First-principles data

Within r2SCAN ΔSCF, an O atom (neighbours Ga at 1.91 Å (which has 4 O), In at 2.05 Å (5 O), In at 2.25 Å (5 O), In at 2.65 Å (6 O)) in a-InGaZnO4 at a low density of 4.75 g/cm³ (sample 2, generated by quenching, no defect introduced) (remark: not checked against measurements; a learned potential made the glass) is found to have a core-level O 1s binding-energy shift (relative to its element's mean in the defect-free film) of -0.05 eV.